Computed values

## HfSiO4 [I41/amd], Si on Hf's site next to Y on Hf's site, charge 0, spin 1/2, about Cs symmetry, nucleus: Si with 5 O at 1.72 to 1.83 Å and 1 Si at 2.51 Å, part of the defect, 2.72 Å from the atom with the most spin
PBEsol on HSE06 geometries results
remark: a lower, rearranged state exists
net spin on the atom (in its Voronoi cell): -0.002 electrons

## 4H-SiC [P6$_{3}$mc], (Si$_\text{C}$ + Ti$_\text{Si}$) complex, 4H polytype, charge +3, spin 1/2, on the quasi-cubic site of C and the quasi-cubic site of Si, about Cs symmetry, nucleus: Si with 4 C at 1.85 to 1.92 Å, 2.81 Å from the atom with the most spin, mean of 2 alike
PBEsol on HSE06 geometries results
remark: the ground state is unsure
net spin on the atom (in its Voronoi cell): 0.004 electrons

## monoclinic HfO$_{2}$, (Ba$_\text{Hf}$ + Nb$_\text{Hf}$) complex, charge -2, spin 1/2, about C1 symmetry, nucleus: O with 1 Hf at 1.99 Å, 1 Nb at 1.99 Å and 1 Ba at 2.55 Å, 1.99 Å from the atom with the most spin
r²SCAN on HSE06 geometries results
net spin on the atom (in its Voronoi cell): 0.044 electrons

## rutile SnO$_{2}$ [P4$_{2}$/mnm], point defect Sc$_\text{Sn}$, charge +1, spin 1, about C2v symmetry, nucleus: Sn with 6 O at 2.04 to 2.07 Å, 4.73 Å from the atom with the most spin, mean of 2 alike
r²SCAN on HSE06 geometries results
net spin on the atom (in its Voronoi cell): -0.001 electrons

## zinc blende GaAs [F$\bar{4}$3m], (Se$_\text{As}$ + H$_\text{i}$) complex, charge +1, spin 1/2, about C3v symmetry, nucleus: Ga with 4 As at 2.44 to 2.45 Å, 5.86 Å from the atom with the most spin, mean of 3 alike
DD-PBE0 on HSE06 geometries results
remark: this charge is never the stable one
net spin on the atom (in its Voronoi cell): 0.008 electrons

## alpha-quartz SiO$_{2}$, (Ga$_\text{Si}$ + Zr$_\text{Si}$) complex, charge 0, spin 1/2, about C1 symmetry, nucleus: Si with 4 O at 1.60 to 1.62 Å, 4.18 Å from the atom with the most spin
r²SCAN on HSE06 geometries results
remark: HSE06, which gave the structure, may spread the hole too far
net spin on the atom (in its Voronoi cell): 0.000 electrons

## zinc blende SiGe, point defect Mn$_\text{Si}$, an ordered alloy, charge -1, spin 2, about Cs symmetry, nucleus: Mn with 4 Ge at 2.46 to 2.52 Å, part of the defect and with the most spin
DD-PBE0 on HSE06 geometries results
remark: may be spin-contaminated
net spin on the atom (in its Voronoi cell): 4.161 electrons

## diamond cubic Si, (Te$_\text{Si}$ + F$_\text{i}$) complex, charge 0, spin 1/2, about C3v symmetry, nucleus: F with 1 Si at 1.72 Å, part of the defect, 6.02 Å from the atom with the most spin
r²SCAN on HSE06 geometries results
remark: the cell is far too small for this state; sensitive to the k-mesh
net spin on the atom (in its Voronoi cell): 0.002 electrons

## diamond (C), point defect Mo$_\text{C}$, charge 0, spin 1, about Td symmetry, nucleus: C with 4 C at 1.50 to 1.56 Å, 2.59 Å from the atom with the most spin, mean of 12 alike
r²SCAN on HSE06 geometries results
net spin on the atom (in its Voronoi cell): 0.026 electrons

## zinc blende InP [F$\bar{4}$3m], (Cd$_\text{In}$ + Cd$_\text{In}$) complex, charge -1, spin 1/2, about C2v symmetry, nucleus: In with 4 P at 2.55 to 2.57 Å, 6.4 Å from the atom with the most spin, mean of 2 alike
PBEsol on HSE06 geometries results
remark: probably depends on the cell's size
net spin on the atom (in its Voronoi cell): 0.007 electrons

## zinc blende GaP [F$\bar{4}$3m], (Mg$_\text{Ga}$ + Mg$_\text{Ga}$) complex, charge -1, spin 1/2, about C2v symmetry, nucleus: Ga with 4 P at 2.33 to 2.37 Å, 4.47 Å from the atom with the most spin, mean of 4 alike
r²SCAN on HSE06 geometries results
remark: probably depends on the cell's size
net spin on the atom (in its Voronoi cell): -0.001 electrons

## wurtzite AlN [P63mc], Hf on Al's site next to interstitial H, charge +1, spin 1/2, about Cs symmetry, nucleus: Hf with 5 N at 2.03 to 2.92 Å and 1 H at 2.08 Å, part of the defect, 2.08 Å from the atom with the most spin
HSE results
remark: this charge is never the stable one
net spin on the atom (in its Voronoi cell): 0.017 electrons
net s spin on the atom (in its PAW sphere): -0.001 electrons
net p spin on the atom (in its PAW sphere): 0.006 electrons
net d spin on the atom (in its PAW sphere): 0.014 electrons

## diamond-cubic Ge, point defect Ti$_\text{i}$, at the measured lattice, charge +2, spin 1, about C3v symmetry, nucleus: Ge with 4 Ge at 2.44 to 2.52 Å and 1 Ti at 2.92 Å, 2.92 Å from the atom with the most spin, mean of 3 alike
HSE results
net spin on the atom (in its Voronoi cell): 0.070 electrons
net s spin on the atom (in its PAW sphere): 0.002 electrons
net p spin on the atom (in its PAW sphere): 0.033 electrons
net d spin on the atom (in its PAW sphere): -0.001 electrons

## beta-Si3N4 [P63/m], C on N's site next to Mg on Si's site, charge 0, spin 1/2, on the N site with 3 Si at a mean 1.73 Å, about C1 symmetry, nucleus: Si with 3 N at 1.71 to 1.73 Å and 1 C at 1.91 Å, 1.91 Å from the atom with the most spin, the lower in isotropic coupling's size of 2 such
HSE results
net spin on the atom (in its Voronoi cell): 0.006 electrons
net s spin on the atom (in its PAW sphere): -0.002 electrons
net p spin on the atom (in its PAW sphere): -0.002 electrons
net d spin on the atom (in its PAW sphere): 0.005 electrons

## HfZrO$_{4}$ [Pc], (La$_\text{Zr}$ + Ti$_\text{Hf}$) complex, polar orthorhombic phase, Hf and Zr in alternate (001) planes, charge -2, spin 1/2, about C1 symmetry, nucleus: Ti with 7 O at 1.92 to 2.48 Å, part of the defect and with the most spin
DD-PBE0 on HSE06 geometries results
net spin on the atom (in its Voronoi cell): 0.893 electrons

## antiferrodistortive SrTiO$_{3}$, point defect Ru$_\text{Ti}$, charge +2, spin 1, about C1 symmetry, nucleus: Ru with 6 O at 1.86 to 1.97 Å, part of the defect and with the most spin
PBEsol on HSE06 geometries results
remark: some of the distortion may be the host's own
net spin on the atom (in its Voronoi cell): 1.112 electrons

## rutile (TiO$_{2}$), point defect Pd$_\text{Ti}$, charge +1, spin 1/2, about C1 symmetry, nucleus: Pd with 6 O at 1.94 to 1.98 Å, part of the defect, 1.94 Å from the atom with the most spin
HSE results
remark: a lower, rearranged state exists
net spin on the atom (in its Voronoi cell): 0.077 electrons
net s spin on the atom (in its PAW sphere): -0.001 electrons
net p spin on the atom (in its PAW sphere): -0.003 electrons
net d spin on the atom (in its PAW sphere): 0.079 electrons

## hexagonal La$_{2}$O$_{3}$ [P$\bar{3}$m1], (F$_\text{O}$ + V$_\text{O}$) complex, charge -3, spin 1, on the O site with 6 La at a mean 2.73 Å and the O site with 4 La at a mean 2.39 Å, about C1 symmetry, nucleus: F with 6 La at 2.64 to 2.95 Å and 1 O at 2.98 Å, part of the defect, 2.91 Å from the atom with the most spin
PBEsol on HSE06 geometries results
remark: the ground state is unsure
net spin on the atom (in its Voronoi cell): 0.058 electrons

## monoclinic ZrO$_{2}$, (Sc$_\text{Zr}$ + V$_\text{O}$) complex, charge 0, spin 1/2, on the O site with 3 Zr at a mean 2.09 Å, about C1 symmetry, nucleus: Zr with 6 O at 2.04 to 2.26 Å, 3.45 Å from the atom with the most spin
r²SCAN on HSE06 geometries results
net spin on the atom (in its Voronoi cell): 0.229 electrons

## sinoite (Si$_{2}$N$_{2}$O), (B$_\text{Si}$ + O$_\text{N}$) complex, charge -1, spin 1/2, about C1 symmetry, nucleus: Si with 1 O at 1.61 Å and 3 N at 1.73 to 1.74 Å, 2.74 Å from the atom with the most spin
PBEsol on HSE06 geometries results
remark: this charge is never the stable one
net spin on the atom (in its Voronoi cell): 0.004 electrons

## alpha-Al$_{2}$O$_{3}$ [R$\bar{3}$c], (Zr$_\text{Al}$ + Zr$_\text{Al}$) complex, charge -1, spin 1/2, about Ci symmetry, nucleus: Zr with 6 O at 2.07 to 2.23 Å, part of the defect and with the most spin, mean of 2 alike
r²SCAN on HSE06 geometries results
net spin on the atom (in its Voronoi cell): 0.334 electrons